Computed values

TlScF6 (R-3) / DFT-HSE06 (remark: doubtful: it relaxed to a cell whose proportions differ from the given one's by over 8%) / volume: 17 Å^3/atom
VFeCoPt (Pmmm) / PET-OMat-S (machine-learned potential) / volume: 13 Å^3/atom